## Cd2ZnSe2Te (Imm2)
PBE results
hole mass (harmonic mean over directions): 0.134 m_e

## Sb2SSeI2 (Pmn21)
optB88-vdW results
remark: doubtful
hole mass (harmonic mean over directions): 1.072 m_e

## Mg4SSeTe2 (P4mm)
r²SCAN+D4 results
remark: doubtful
hole mass (harmonic mean over directions): 0.619 m_e

## Mg3O2S (P-3m1)
SCAN results
remark: doubtful
hole mass (harmonic mean over directions): 0.517 m_e

## Sn2Ge2SeSTe2 (Pm), SL with (m, n) = (1, 1)
r2SCAN results
hole mass (harmonic mean over directions): 0.217 m_e

## ZrBr4 (P2/c)
PBE+D3(BJ) results
remark: doubtful
hole mass (harmonic mean over directions): 1.172 m_e

## LiCuF2 (P63/mmc)
PBEsol results
remark: doubtful
hole mass (harmonic mean over directions): 4.591 m_e

## CdHgS2 (Pca21), SL with (m, n) = (2, 2)
PBEsol results
hole mass (harmonic mean over directions): 0.133 m_e

## BiScO3 (P63/mmc)
PBE results
hole mass (harmonic mean over directions): 1.591 m_e

## cubic LaAlO3 (Pm-3m)
r2SCAN results
remark: doubtful
hole mass (harmonic mean over directions): 0.903 m_e

## La2ScAlO6 (P4/mmm), 1 + 1 superlattice
mBJ results
remark: doubtful
hole mass (harmonic mean over directions): 0.824 m_e

## Sn2Ge2SSe2Te (Pm), SL with (m, n) = (2, 2)
LDA results
remark: doubtful: the gap is so narrow that the bands may be inverted
hole mass (harmonic mean over directions): 0.235 m_e